Simulation summary

LaRhPdP2 (space group P4/nmm), (100) surface, 6.3 Å film by DFT-LDA → density of states within about 0.2 eV of the Fermi level 0.630 states/eV per atom
Nb$_{2}$Mo$_{3}$ (11$\bar{2}$0) (space group #166), 9.0 Å thick by rMS-RPBEl → density of states within about 0.2 eV of the Fermi level 0.751 states/eV per atom
TaCoAl$_{2}$ (110) (space group #123), 8.0 Å thick by r2SCAN meta-GGA → density of states within about 0.2 eV of the Fermi level 0.329 states/eV per atom, spin polarisation near the Fermi level 25.02 %, largest spin moment on one atom 1.282 μB
YHf$_{4}$Co$_{5}$ (space group #123) by HSE12s → density of states within about 0.2 eV of the Fermi level 0.366 states/eV per atom, spin polarisation near the Fermi level 33.54 %, largest spin moment on one atom 1.817 μB
Sc$_{3}$IrGa$_{5}$ (10$\bar{1}$0) (space group #189), 5.7 Å thick by DFT (PBEsol) → density of states within about 0.2 eV of the Fermi level 1.014 states/eV per atom
TiSiSb (space group P4/nmm), (100) surface, 5.4 Å film by HSE06 hybrid DFT → density of states within about 0.2 eV of the Fermi level 0.465 states/eV per atom
Zr$_{5}$Ru$_{4}$Ni (101) (space group #123), 9.5 Å thick by DFT (PBEsol) (remark: doubtful) → density of states within about 0.2 eV of the Fermi level 0.836 states/eV per atom
ScAsTe, (010) film, about 8 Å thick (on the ordered crystal's own axes), with Bi for the outermost As by r2SCAN meta-GGA → density of states within about 0.2 eV of the Fermi level 0.764 states/eV per atom